Computed values

A neutral Bi vacancy in CsNa2Bi in R-3m (32-atom cell, from the pure elements) was studied in MACE-MPA-0 (machine-learned potential), where its ΔE_f equals 2.23 eV.